{"formula": "KTlSiTe2S", "sg": "C2/m", "xc": "r2SCAN+rVV10", "number of 5s electrons per tellurium atom in filled states": 1.8, "occupied Te 5s band center relative to the valence band maximum [eV]": -10.38, "number of 5p electrons per tellurium atom in filled states": 4.5, "occupied Te 5p band center relative to the valence band maximum [eV]": -1.70, "number of 3p electrons per sulfur atom in filled states": 4.6, "occupied S 3p band center relative to the valence band maximum [eV]": -3.65}
{"formula": "orthorhombic Mo3ScK3O12", "sg": "Pca21, #29", "xc": "r²SCAN", "number of 2p electrons per oxygen atom in filled states": 4.8, "occupied O 2p band center relative to the valence band maximum [eV]": -1.57}
{"formula": "monoclinic Rh2La2Si", "sg": "C2/c, #15", "xc": "r²SCAN", "number of 3p electrons per silicon atom in filled states": 2.7, "Si 3p-band center vs. EF (occupied states) [eV]": -3.16}
{"formula": "tetragonal AlAu6Ge", "sg": "I4/mmm, #139", "xc": "r²SCAN", "number of 4p electrons per germanium atom in filled states": 2.7, "Ge 4p-band center vs. EF (occupied states) [eV]": -4.31}
{"formula": "monoclinic C4H6O6Zn", "sg": "P21/c, #14", "xc": "r2SCAN+rVV10", "number of 2p electrons per oxygen atom in filled states": 4.9, "occupied O 2p band center relative to the valence band maximum [eV]": -3.43}
{"formula": "rhombohedral Zn7Au2Zr3", "sg": "R-3m, #166", "xc": "r²SCAN", "number of 4d electrons per zirconium atom in filled states": 3.5, "Zr 4d-band center vs. EF (occupied states) [eV]": -1.72, "number of 5d electrons per gold atom in filled states": 9.7, "Au 5d-band center vs. EF (occupied states) [eV]": -5.25, "number of 3d electrons per zinc atom in filled states": 10, "Zn 3d-band center vs. EF (occupied states) [eV]": -7.48}
{"formula": "C12H13FO4", "sg": "P21", "xc": "r2SCAN+rVV10", "number of 2p electrons per carbon atom in filled states": 2.7, "occupied C 2p band center relative to the valence band maximum [eV]": -4.70, "number of 1s electrons per hydrogen atom in filled states": 0.7, "occupied H 1s band center relative to the valence band maximum [eV]": -5.10, "number of 2p electrons per oxygen atom in filled states": 4.6, "occupied O 2p band center relative to the valence band maximum [eV]": -3.47}
{"formula": "monoclinic TiCs2Te2S", "sg": "C2/m, #12", "xc": "r2SCAN+rVV10", "number of 5p electrons per cesium atom in filled states": 6.0, "occupied Cs 5p band center relative to the valence band maximum [eV]": -7.98, "number of 3d electrons per titanium atom in filled states": 2.7, "occupied Ti 3d band center relative to the valence band maximum [eV]": -1.78, "number of 5s electrons per tellurium atom in filled states": 1.8, "occupied Te 5s band center relative to the valence band maximum [eV]": -9.59}